Calculated properties

[r²SCAN] NaCdP (P63mc): ΔE_f = -0.37 eV per atom
[r²SCAN+rVV10] SnHfSSe3 (P3m1) (remark: doubtful: it includes the strain energy of another functional's geometry): ΔE_f = -1.08 eV per atom
[BLYP] ScGeGaTe4 (I-4m2, no. 119) (remark: doubtful: it includes the strain energy of another functional's geometry): ΔE_f = -0.32 eV per atom
[GGA-PBE] NaScW2O8 (I-4): ΔE_f = -2.40 eV per atom
[AM05] Mn-Sn compound Mn5Sn3 (P6_3/mcm, no. 193) (remark: doubtful: it includes the strain energy of another functional's geometry): ΔE_f = 0.22 eV per atom
[GGA-PBE] sodium metathioborate (R3m, no. 160): ΔE_f = -0.31 eV per atom
[DFT-LDA] Sc2Te3 (R-3m): ΔE_f = -1.24 eV per atom
[GGA-PBEsol] CdZnO2 (P4/nmm): ΔE_f = -0.85 eV per atom